First-principles data

orthorhombic Mg2LaPt (Cmcm) | PET-MAD-S 1.6 (machine-learned potential) | formation energy: -0.77 eV/atom
monoclinic La2CuSi2 (C2/m) | vdW-DF-cx (remark: doubtful: it includes the strain energy of another functional's geometry) | formation energy: -0.65 eV/atom